Calculated properties

With ωB97M-V//ωB97X-D3(BJ), we obtain for gaseous Cu(acac)(py) (name: (acetylacetonato)(pyridine)copper) (remark: not checked against measurements) an adiabatic electron affinity of 0.38 eV and a first VDE of the corresponding monoanion of 0.55 eV.

Calculations on gaseous BMe2(AsH3) (name: (arsine)dimethylboron) with B2GP-PLYP-D3(BJ)//ωB97X-D3(BJ) (remark: not checked against measurements; the neutral has a lower form; this method's vertical and adiabatic electronic energies are in an impossible order, so at least one is poor) yield an AEA with rearrangement upon electron attachment of 3.40 eV.

Calculations on gaseous Rh(vtms) (name: (vinyltrimethylsilane)rhodium) with ωB97M-V//ωB97X-D3(BJ) (remark: not checked against measurements) yield an adiabatic electron affinity of 0.60 eV.

Calculations on gaseous TaO(OH) (name: hydroxooxotantalum) with B2GP-PLYP-D3(BJ)//ωB97X-D3(BJ) (remark: not checked against measurements; lacks much of the ion's spin-orbit lowering) yield an adiabatic electron affinity of 1.20 eV.

Calculations on gaseous AuCl (name: gold monochloride) with ωB97M-V//ωB97X-D3(BJ) yield an adiabatic electron affinity of 2.02 eV.

With B2GP-PLYP-D3(BJ)//ωB97X-D3(BJ), we obtain for gaseous TaCl2(OH) (name: dichloro(hydroxo)tantalum) (remark: not checked against measurements; a ground state's spin is unsure) an AEA with rearrangement upon electron attachment of 0.97 eV.

With ωB97M-V//ωB97X-D3(BJ), we obtain for gaseous BCl(hmds) (name: (bis(trimethylsilyl)amido)chloroboron) (remark: not checked against measurements) an AEA with rearrangement upon electron attachment of 2.25 eV.

Calculations on gaseous CrO3 (name: chromium trioxide) with r²SCAN-D4//ωB97X-D3(BJ) (remark: the double hybrid and the other functionals disagree) yield an adiabatic electron affinity of 3.61 eV.

With PBE0-D3(BJ)//ωB97X-D3(BJ), we obtain for gaseous Zr(NHtBu)(OMe)3 (name: (tert-butylamido)trimethoxozirconium) (remark: not checked against measurements; the ion is at best metastable) an adiabatic electron affinity of -0.41 eV and a first VDE of the corresponding monoanion of 0.57 eV.

With ωB97M-V//ωB97X-D3(BJ), we obtain for gaseous S(NHMe)(NEtMe) (name: (ethylmethylamido)(methylamido)sulfur) (remark: not checked against measurements; the ion is at best metastable) an adiabatic electron affinity (optimised anion fragmented but still loosely held together) of -0.54 eV and a VDE of the anionic complex of weakly interacting fragments of 2.11 eV.

Calculations on gaseous GaMe2(iPr-amd) (name: (N,N'-diisopropylacetamidinato)dimethylgallium) with r²SCAN-D4//ωB97X-D3(BJ) (remark: not checked against measurements; the ion is at best metastable; a dipole-bound anion wouldn't show in this basis) yield an adiabatic electron affinity of -0.67 eV.

Calculations on gaseous GaMe2(NC4H8) (name: dimethyl(pyrrolidino)gallium) with CCSD(T)//ωB97X-D3(BJ) (remark: not checked against measurements; the ion is at best metastable) yield an adiabatic electron affinity of -0.13 eV and a first VDE of the corresponding monoanion of 0.68 eV.

With r²SCAN-D4//ωB97X-D3(BJ), we obtain for gaseous Ti(O)H (name: hydridooxotitanium) an adiabatic electron affinity of 1.29 eV.

Calculations on gaseous W(CO)5(CNMe) (name: pentacarbonyl(methyl isocyanide)tungsten) with PBE0-D3(BJ)//ωB97X-D3(BJ) (remark: not checked against measurements) yield an adiabatic electron affinity (optimised anion fragmented but still loosely held together) of 0.35 eV and a VDE of the anionic complex of weakly interacting fragments of 2.81 eV.

With CCSD(T)//ωB97X-D3(BJ), we obtain for gaseous Co(CO)3(NO) (name: tricarbonyl(nitrosyl)cobalt) (remark: not checked against measurements) an adiabatic electron affinity of 1.12 eV and a first VDE of the corresponding monoanion of 1.90 eV.

Calculations on gaseous WCl5(NCMe) (name: (acetonitrile)pentachlorotungsten) with ωB97M-V//ωB97X-D3(BJ) (remark: not checked against measurements; the ion may have a lower form) yield an adiabatic electron affinity of 3.21 eV.

Calculations on gaseous Hf(SH) (name: (sulfanyl)hafnium) with CCSD(T)//ωB97X-D3(BJ) (remark: not checked against measurements; the neutral has a lower form; this method's vertical and adiabatic electronic energies are in an impossible order, so at least one is poor) yield an AEA with rearrangement upon electron attachment of 2.94 eV.

With B2GP-PLYP-D3(BJ)//ωB97X-D3(BJ), we obtain for gaseous Hf(OMe)4(NCMe) (name: (acetonitrile)tetramethoxohafnium) (remark: not checked against measurements; the ion may have a lower form) an adiabatic electron affinity of 0.20 eV.

With PBE0-D3(BJ)//ωB97X-D3(BJ), we obtain for gaseous BH(AsH3) (name: (arsine)hydridoboron) (remark: not checked against measurements; a ground state's spin is unsure; a species has a lower, rearranged form; the neutral has a lower form; this method's vertical and adiabatic electronic energies are in an impossible order, so at least one is poor) an AEA with rearrangement upon electron attachment of 3.66 eV.

With r²SCAN-D4//ωB97X-D3(BJ), we obtain for gaseous Sb(NHMe)3 (name: tris(methylamido)antimony) (remark: not checked against measurements; the ion is at best metastable) an adiabatic electron affinity of -0.18 eV and a first VDE of the corresponding monoanion of 0.75 eV.

Calculations on gaseous MnCp(CO)2(PH3) (name: dicarbonyl(cyclopentadienyl)(phosphine)manganese) with B2GP-PLYP-D3(BJ)//ωB97X-D3(BJ) (remark: not checked against measurements; the double hybrid and the other functionals disagree; another form is lower in this method; spin-contaminated) yield an adiabatic electron affinity (optimised anion fragmented but still loosely held together) of -1.63 eV.

Calculations on gaseous Mo(EtCp)(CO) (name: carbonyl(ethylcyclopentadienyl)molybdenum) with r²SCAN-D4//ωB97X-D3(BJ) (remark: a ground state's spin is unsure) yield an adiabatic electron affinity of 0.90 eV.

Calculations on gaseous MoO2 (name: molybdenum dioxide) with CCSD(T)//ωB97X-D3(BJ) yield an adiabatic electron affinity of 2.07 eV.

With CCSD(T)//ωB97X-D3(BJ), we obtain for gaseous Ru(CO)(PMe3) (name: carbonyl(trimethylphosphine)ruthenium) (remark: not checked against measurements; a ground state's spin is unsure; spin-contaminated) an adiabatic electron affinity of 0.56 eV.